Calculated properties

Crystal; System; Theory; Remark; Unsigned vacuum potential jump ΔV_vac between opposite faces [eV]
P-3m1 hexagonal La2O3 (0001) film, free-standing, 4 cation layers; indexing cell 3.9 × 3.9 × 6.1 Å, surface cell 2×2, NH3 coverage per face: 1 per 53 Å²; r2SCAN on r2SCAN+rVV10 geometries; "not checked against measurements; sensitive to the arrangement of H"; 0.00